Calculated properties

At the PBEsol on r²SCAN+rVV10 geometries level, a freestanding HfO2 membrane with (110) faces and 4 cation layers, derived from the tetragonal P42/nmc polymorph (reference cell for hkl: 3.6 × 3.6 × 5.2 Å, adsorbate loading per face: 2 H2O per 26 Å²) (remark: not checked against measurements) shows an energy with respect to the bulk monoclinic (P21/c) phase and isolated H2O at 0 K of 1.6 meV per cation and an energy of the parent bulk crystal relative to the bulk monoclinic (P21/c) phase of 134.8 meV per cation.
At the HSE06 on r²SCAN geometries level, an O atom (bonded to 2 In and 1 Ga; 2.55 Å from the defect) at interstitial H (charge -1; as H on metal; nearest metals Ga at 1.8 Å, In at 1.9 Å, Ga at 2.8 Å, In at 3.1 Å and In at 3.3 Å) in a-In–Ga–Zn–O with cation ratio In:Ga:Zn = 2:2:1 (remark: such values missed their lab check; a learned potential made the glass; usually not the lowest form at this charge) shows a NQCC C_Q for ¹⁷O of 5.50 MHz.
According to harmonic transition-state theory on r²SCAN+rVV10//rev-vdW-DF2, the reaction SiIOC(CH3)(CHC(CH3)(O))* → acac* + SiI* on Si-terminated IrSi(011) (axes b < a < c) (acac: acetylacetonate) (remark: the same calculation in rev-vdW-DF2 missed its lab check on barriers; a much lower path may exist) has a log10 k_fwd (s⁻¹) at 200 °C of -1.5, a log10 k_fwd (s⁻¹) at 300 °C of 1.3 and a log10 k_fwd (s⁻¹) at 400 °C of 3.2.
At the r²SCAN + defect scattering theory level, an In_Al center in CuAl2 (copper dialuminide) in I4/mcm (remark: not checked against measurements) shows an orientationally averaged specific residual resistivity (dilute limit) of 0.581 μΩ cm per at.%, a residual resistivity increase per at.% of defects along [100], dilute limit of 0.625 μΩ cm per at.% and a specific residual resistivity along the c axis (dilute limit) of 0.492 μΩ cm per at.%.
According to scalar-relativistic Hartree-Fock, a two-atom system of uncharged Te and Xe in free space (classical trajectories on the repulsive branch of the lowest potential curve found, at the stated c.m. energy) (remark: not checked against measurements) has a diffusion cross section at 100 eV of 6.44 Å², a diffusion cross section at 300 eV of 3.98 Å², a diffusion cross section at 1000 eV of 2.20 Å² and a diffusion cross section at 3000 eV of 1.16 Å².
According to r²SCAN on HSE06 geometries, an O_N center in Si2N2O (disilicon dinitride oxide) in Cmc2_1 (charge 0, spin 1/2, about C1 symmetry, nucleus: Si with 1 O at 1.62 Å and 2 N at 1.75 Å, with the most spin) (remark: this charge is never the stable one) has a local spin population from Voronoi analysis of 0.624 electrons.
At the r²SCAN with semicore states level, an O atom (bonded to 1 In, 1 Ga and 2 Zn at 1.90 to 2.23 Å) in amorphous InGaZnO4 (pristine, quenched model 3) (remark: such values missed their lab check; a learned potential made the glass; the sign means little, as η is near 1) shows a NQCC C_Q for ¹⁷O of 1.92 MHz.
At the B2GP-PLYP-D3(BJ)//ωB97X-D3(BJ) level, the gas-phase dissociative electron attachment e⁻ + Rh(PF3) → Rh⁻ + PF3 (remark: not checked against measurements; an atom's spin-orbit lowering may be too small) shows a 0 K thermochemical threshold energy of 1.41 eV.